Simulation summary

DFT (r2SCAN) predicts that the (0001) facet of Nb4MnS8 (P63/mmc, no. 194) (outermost layer Mn, subsurface 4 S) has a work function of 3.21 eV.
DFT (r2SCAN) gives the (001) facet of NiHf4P (P4/mcc, no. 124) (outermost layer a half-occupied layer of NiP, subsurface 4 Hf) a work function of 4.17 eV.